Simulation summary

The (Si_{Al} + v_{Al}) complex in AlN (aluminum nitride) (charge -1, spin 1/2, about C1 symmetry, nucleus: Al with 4 N at 1.87 to 1.90 Å, 1.87 Å from the atom with the most spin, the higher in isotropic coupling's size of 2 such) was studied in DD-PBE0 on HSE06 geometries (remark: the isotropic part lacks core polarization), where its ²⁷Al isotropic hyperfine coupling constant equals -29.0 MHz and its ²⁷Al anisotropic hyperfine constant b (A∥ = a + 2b) equals 1.06 MHz. Within PBEsol on HSE06 geometries, Mg_{Al} in θ-aluminum oxide (charge +1, spin 1, on the Al site with 6 O at a mean 1.93 Å, about Cs symmetry, nucleus: Al with 4 O at 1.73 to 1.83 Å, 1.83 Å from the atom with the most spin, mean of 2 alike) (remark: the isotropic part lacks core polarization) is found to have a ²⁷Al isotropic hyperfine coupling constant of -7.67 MHz and a ²⁷Al anisotropic hyperfine constant b (A∥ = a + 2b) of 0.30 MHz.